At the SevenNet-l3i5+D3(BJ) (machine-learned potential) level, C20H14N2O2 (#2) shows a formation energy of -0.12 eV per atom.